- LiGdO2 (space group R-3m, No. 166): r²SCAN average volume per atom 12.7 Å^3/atom
- Na2LiAlH6 (space group P21/c, No. 14): GGA-PBEsol average volume per atom 9.7 Å^3/atom